First-principles data

According to HSE06, the (101̄0) surface plane of CsIBr₂ (space group R3̄m) (t_film = 14.8 Å) has an average distance from each atom to its closest neighbor of 2.961 Å, a vertical distance between the film's topmost and bottommost nuclei of 13.64 Å and a shortest interatomic distance d_min of 2.625 Å.
According to r2SCAN, the (100) surface plane of LaNiAs₂ (space group P4/nmm) (t_film = 7.9 Å) has an average distance from each atom to its closest neighbor of 2.529 Å, a vertical distance between the film's topmost and bottommost nuclei of 6.442 Å and a shortest interatomic distance d_min of 2.273 Å.
According to rVV10, a sheet of Mo2VSe6 (space group Cm) (2 layers) has an average distance from each atom to its closest neighbor of 2.539 Å, a thickness excluding van der Waals radii of 9.830 Å and a mean interlayer d-spacing of 6.417 Å.
At the PBEsol level, a (100)-oriented film of WIr₃ (~9 Å slab cut parallel to {0001} of the hexagonal parent structure, with Ni occupying the outermost Ir sites) shows an average distance from each atom to its closest neighbor of 2.517 Å, a thickness excluding van der Waals radii of 6.187 Å and a minimum distance d_min from a substitution site to any atom in the rest of the slab of 2.469 Å.
At the r2SCAN level, the (101̄0) surface plane of WCo₄Al (space group P3̄m1) (t_film = 4.0 Å) shows an average distance from each atom to its closest neighbor of 2.384 Å, a vertical distance between the film's topmost and bottommost nuclei of 2.714 Å and a shortest interatomic distance d_min of 2.280 Å.
According to r2SCAN, the (001) surface of ZrPtGa2 (space group Pnma) (19.7 Å film) has an average distance from each atom to its closest neighbor of 2.619 Å, a vertical distance between the film's topmost and bottommost nuclei of 18.66 Å and a shortest interatomic distance d_min of 2.527 Å.
According to r2SCAN, the (110) surface plane of Cu₂HgSiSe₂Te₂ (space group Fmm2) (t_film = 8.9 Å) has an average distance from each atom to its closest neighbor of 2.423 Å, a vertical distance between the film's topmost and bottommost nuclei of 8.788 Å and a shortest interatomic distance d_min of 2.249 Å.
According to r2SCAN, the (010) surface plane of Pd₃Au₄Cu (space group C2/m) (t_film = 10.0 Å) has an average distance from each atom to its closest neighbor of 2.741 Å, a vertical distance between the film's topmost and bottommost nuclei of 8.138 Å and a shortest interatomic distance d_min of 2.663 Å.
At the r2SCAN level, the (10-10) surface of Ba2Pt4InSn (space group P-3m1) (4.0 Å film) shows an average distance from each atom to its closest neighbor of 2.745 Å, a vertical distance between the film's topmost and bottommost nuclei of 4.474 Å and a shortest interatomic distance d_min of 2.723 Å.
At the r2SCAN level, the (110) surface plane of HfFePtAl (space group F4̄3m) (t_film = 6.6 Å) shows an average distance from each atom to its closest neighbor of 2.638 Å, a vertical distance between the film's topmost and bottommost nuclei of 4.570 Å and a shortest interatomic distance d_min of 2.606 Å.
According to r2SCAN, the (110) surface of CrB-type HfAl (space group Cmcm) (9.3 Å film) has an average distance from each atom to its closest neighbor of 2.718 Å, a vertical distance between the film's topmost and bottommost nuclei of 7.806 Å and a shortest interatomic distance d_min of 2.605 Å.
At the r2SCAN level, the (100) surface plane of ScRhCuSi₂ (space group I4̄m2) (t_film = 7.7 Å) shows an average distance from each atom to its closest neighbor of 2.403 Å, a vertical distance between the film's topmost and bottommost nuclei of 6.244 Å and a shortest interatomic distance d_min of 2.261 Å.
According to r²SCAN+D3(BJ), a free-standing 2D crystal of WReSSe₃ (space group Pmn2₁) (1 monolayer) has an average distance from each atom to its closest neighbor of 2.463 Å, a thickness excluding van der Waals radii of 3.535 Å, a lattice parameter along the a axis of 3.220 Å and a b of 5.664 Å.
At the r2SCAN level, the (101̄1) surface plane of La₄ZnAl₂ (space group R3̄m) (t_film = 4.5 Å) shows an average distance from each atom to its closest neighbor of 3.062 Å, a vertical distance between the film's topmost and bottommost nuclei of 3.328 Å and a shortest interatomic distance d_min of 3.039 Å.
According to r2SCAN, the (110) surface plane of NbRu₃Ge₂ (space group P4/mmm) (t_film = 6.3 Å) has an average distance from each atom to its closest neighbor of 2.580 Å, a vertical distance between the film's topmost and bottommost nuclei of 4.571 Å and a shortest interatomic distance d_min of 2.501 Å.
At the r2SCAN level, the (110) surface of Zr2Pt2AlBi (space group I-42d) (11.2 Å film) shows an average distance from each atom to its closest neighbor of 2.632 Å, a vertical distance between the film's topmost and bottommost nuclei of 9.652 Å and a shortest interatomic distance d_min of 2.536 Å.